Calculated properties

Crystal	Space group	System	Functional	Result
alpha-OPb	-	isolated sheet, 2 layers	rev-vdW-DF2	mean nearest-neighbour (NN) spacing 2.338 Å; thickness d from the bottommost to the topmost atom 7.549 Å; average interlayer distance d 5.142 Å
IrPtSi2	Pmn21	(100) surface, 7.1 Å film	DFT-LDA	mean nearest-neighbour (NN) spacing 2.339 Å; extent of the slab's atomic coordinates along the surface normal 5.239 Å; shortest interatomic distance 2.301 Å
palladium nickel silicide (PdNi3Si4)	P21/m, monoclinic	(0 1 0) face, 8.5 Å film	GGA-PBE	mean nearest-neighbour (NN) spacing 2.276 Å; extent of the slab's atomic coordinates along the surface normal 6.835 Å; shortest interatomic distance 2.210 Å
zirconium titanium nitride (Zr2TiN3)	Immm, orthorhombic	(0 0 1) face, 9.4 Å film	GGA-PBEsol	mean nearest-neighbour (NN) spacing 2.137 Å; extent of the slab's atomic coordinates along the surface normal 7.629 Å; shortest interatomic distance 2.062 Å
TaN	P63/mmc	(10-10) surface, 10.1 Å film	GGA-PBE	mean nearest-neighbour (NN) spacing 2.174 Å; extent of the slab's atomic coordinates along the surface normal 8.959 Å; shortest interatomic distance 2.135 Å
NiS	P42/mmc	(101) surface, 14.2 Å film	GGA-PBEsol	mean nearest-neighbour (NN) spacing 2.120 Å; extent of the slab's atomic coordinates along the surface normal 12.35 Å; shortest interatomic distance 2.031 Å
ordered MoS0.5Se1.5	Cm, monoclinic	isolated sheet, 2 layers	PBE+D3(BJ)	mean nearest-neighbour (NN) spacing 2.464 Å; thickness d from the bottommost to the topmost atom 9.688 Å; average interlayer distance d 6.286 Å
(1 1 0)-oriented L10 AuPd surface	-	6.0 Å film	GGA-PBEsol	mean nearest-neighbour (NN) spacing 2.798 Å; extent of the slab's atomic coordinates along the surface normal 4.040 Å; shortest interatomic distance 2.785 Å
magnesium copper arsenide (MgCuAs)	P4/nmm, tetragonal	(0 0 1) face, 6.3 Å film	GGA-PBE	mean nearest-neighbour (NN) spacing 2.684 Å; extent of the slab's atomic coordinates along the surface normal 3.750 Å; shortest interatomic distance 2.654 Å
(11-20)-oriented ordered Hf0.25Zr0.75N surface	P-6m2, hexagonal	6.3 Å film	GGA-PBEsol	mean nearest-neighbour (NN) spacing 2.134 Å; extent of the slab's atomic coordinates along the surface normal 4.644 Å; shortest interatomic distance 2.060 Å
(0 0 1)-oriented intermetallic IrCo4 surface	C2/m, monoclinic	5.4 Å film	GGA-PBE	mean nearest-neighbour (NN) spacing 2.463 Å; extent of the slab's atomic coordinates along the surface normal 4.194 Å; shortest interatomic distance 2.452 Å
(11-20)-oriented CdS2SeZn2 surface	P3m1, trigonal	3.9 Å film	r2SCAN meta-GGA	mean nearest-neighbour (NN) spacing 2.313 Å; extent of the slab's atomic coordinates along the surface normal 2.894 Å; shortest interatomic distance 2.246 Å